DFT results

formula	space group	theory	mean bond length between the V site and its 2 nearest neighbours [Å]
Ti5VC2	Pm	DFT (PBEsol)	1.983